At the PBEsol on HSE06 geometries level, substitutional Sc on the Ga site complexed with substitutional Mn on the Ga site in wurtzite GaN in P6_3mc, No. 186 (0 charge state, spin-2, near-Cs symmetry) shows a total gallium spin population of 0.15 electrons, a total manganese spin population of 3.52 electrons, a total nitrogen spin population of 0.32 electrons and a total scandium spin population of 0.02 electrons.